Task: estimate the r2SCAN result for BaCu3InS4 in Ama2.
Answer: conduction-band effective mass 0.25 m_0